First-principles data

| crystal | system | functional | remark | result |
|---|---|---|---|---|
| bare NiAl(110) | surface Ni atom (bonded to 6 Al and 3 Ni, and to C of the adsorbate; level with the adsorbate-free surface's top heavy atom) beside intact adsorbed acetone, coverage 1.08 per nm² | PBEsol ΔSCF on r2SCAN+rVV10 geometries | its lab check passed, but had no case like this | Ni 2p3/2 binding energy (referenced to the Fermi level, calibrated to one measured line) 852.86 eV; Ni 2p3/2 chemical shift referenced to the substrate's own Ni 2p3/2 line -0.01 eV |
| clean NiSi(010) slab (Miller indices referred to the Pnma cell with b shortest) | surface Ni atom (bonded to 4 Si, and to F of the adsorbate; 0.1 Å above the adsorbate-free surface's top heavy atom) beside intact adsorbed MoF6, coverage 0.89 per nm² | PBEsol ΔSCF on r2SCAN+rVV10 geometries | its lab check passed, but had no case like this; the thin slab distorts; the surface is metastable, as it has a lower form; partly dissociated, with a bond stretched by over 18%; its calibration, in a metal, may not carry over; at best metastable, as a reacted form is lower | Ni 2p3/2 binding energy (referenced to the Fermi level, calibrated to one measured line) 852.73 eV |